First-principles data

1. RbSbSi$_2$Te$_6$ [P1]: the learned potential PET-MAD, at its own relaxed structure and not DFT's MLIP-relaxed volume 38.14 Å³/atom, MLIP formation energy (MLIP-relaxed structures) -0.337 eV/atom, MLIP energy above competing phases (MLIP-relaxed structures) 39 meV/atom